DFT results

At the DFT-r2SCAN level, RbKAu4 (space group F-43m) shows an E_f of -0.3 eV per atom.
At the r2SCAN, at 300 K with vibrations level, CaB2C14 (space group Fmm2, No. 42) shows a vibrationally corrected r²SCAN volume at 300 K of 11.65 Å3/atom.
According to DFT-r2SCAN, K2Ta2O5 (space group P42/mmc) has a width of the transparency window above the lowest plasmon of 1.97 eV, a hyperbolic window width ΔE of 1.05 eV, a chroma C* of 58, a L* value of 53, a colour coordinate a* of 37 and a CIELAB yellow-blue coordinate b* of 45.
According to r2SCAN+rVV10, the (21-30) surface plane of hexagonal neodymium(III) hydroxide has a surface energy σ of 0.6 J/m2.
According to DFT-r2SCAN, Be4HfN4 (space group I4/m, No. 87) has a net spin moment of 0.0 μ_B/atom.
According to DFT-HSE06, Zn2GeSiAs4 (space group Pc, No. 7) has an E_f of -0.2 eV per atom.
According to r2SCANh, chalcopyrite InAlAs2 (space group I-42d) (remark: without LO-TO splitting) has a highest-frequency Γ mode without LO–TO splitting of 360 cm⁻¹.
At the DFT-r2SCAN level, Cu2Si2As3P (space group C2, No. 5) shows a current spin polarization P (majority minus minority) of 0.00 %, a smallest principal plasma frequency of 3.55 eV, an intraband plasma frequency maximised over crystal directions of 3.67 eV, a bulk resistivity times mean free path, ρ_0λ of 18.4 10⁻¹⁶ Ω m², a resistivity–mean free path product along the most favorable axis of 17.7 10⁻¹⁶ Ω m² and a ρλ figure of merit along the least favorable axis of 19.4 10⁻¹⁶ Ω m².